compound	space group	system	functional	remark	result
Cr2OSe	R-3m, rhombohedral	-	GGA-PBEsol	not the ground state	density of states within about 0.2 eV of the Fermi energy 0.664 states/eV per atom; average Fermi velocity 2.996 10⁵ m/s; spin polarisation of the electronic states near the Fermi level 55.97 %; maximum atom-resolved spin moment 3.455 Bohr magnetons
TaNbN2	Pmmn, orthorhombic	external pressure of 10 GPa	r²SCAN+rVV10	-	density of states within about 0.2 eV of the Fermi energy 0.384 states/eV per atom
SnSiGe2	R-3m, rhombohedral	(0001)-plane biaxial strain: +2.25%, cell clamped out of plane	GGA-PBE	-	density of states within about 0.2 eV of the Fermi energy 0.154 states/eV per atom; E_strain 9.343 meV per atom; average in-plane stress (σ_xx + σ_yy)/2 (tensile > 0) 2.504 GPa
PbNbO3	Pm-3m, cubic	-	r²SCAN	-	density of states within about 0.2 eV of the Fermi energy 0.396 states/eV per atom
NiRhCo2	P3m1, trigonal	-	revPBE	-	density of states within about 0.2 eV of the Fermi energy 1.067 states/eV per atom; average Fermi velocity 2.968 10⁵ m/s; spin polarisation of the electronic states near the Fermi level -39.98 %; maximum atom-resolved spin moment 1.788 Bohr magnetons
CuIn	P4/mmm	started as P4/mmm	GGA-PBEsol	-	density of states within about 0.2 eV of the Fermi energy 0.367 states/eV per atom; average Fermi velocity 11.12 10⁵ m/s
HfSi	Cmmm, orthorhombic	-	r²SCAN	-	density of states within about 0.2 eV of the Fermi energy 0.423 states/eV per atom; average Fermi velocity 5.420 10⁵ m/s
NbSTe	P-6m2, hexagonal	[1-100]–[0001] shear strain: +2.4%	optB88-vdW	-	density of states within about 0.2 eV of the Fermi energy 1.111 states/eV per atom
TaN	P-6m2	on the lattice of WN	MS2	-	density of states within about 0.2 eV of the Fermi energy 0.026 states/eV per atom
CuCd4P3	P-6m2, hexagonal	external pressure of 1 GPa	DFT-LDA	-	density of states within about 0.2 eV of the Fermi energy 0.317 states/eV per atom
Cu3AsSe2S2	Cmm2, orthorhombic	-	r²SCAN	-	density of states within about 0.2 eV of the Fermi energy 0.222 states/eV per atom
La2Ag4PbGa	R-3m, rhombohedral	-	GGA-PBE	-	density of states within about 0.2 eV of the Fermi energy 0.315 states/eV per atom
Ti2GeSi3	C2, monoclinic	-	DFT-LDA	-	density of states within about 0.2 eV of the Fermi energy 0.363 states/eV per atom
NbSe2	R-3m	-	rVV10	-	density of states within about 0.2 eV of the Fermi energy 0.598 states/eV per atom; average Fermi velocity 4.693 10⁵ m/s
TiNbRu4Al2	P4/mmm, tetragonal	-	r²SCAN	-	density of states within about 0.2 eV of the Fermi energy 0.610 states/eV per atom
Ta2Zr3Al	R32, rhombohedral	in the unit cell of Hf2Zr3Al	GGA-PBE	-	density of states within about 0.2 eV of the Fermi energy 1.165 states/eV per atom